First-principles data

Crystal	Symmetry	Case	Theory	Remark	Substitution energy [eV]
MgHfPd2	P63/mmc	Cu substituting for Pd, 1 in 16	optB86b-vdW	doubtful: it includes the strain energy of another functional's geometry	1.0
LaYP2	P4/mmm	Gd substituting for Y, 1 in 8	DFT-PBEsol	-	0.0